Simulation summary

According to PBEsol at r2SCAN's lattice, Fe replacing Ga neighboring the Be interstitial in GaN (defect charge 0, Cs point symmetry) has an average distance between the defect Be atom and 2 neighboring N atoms of 1.637 Å.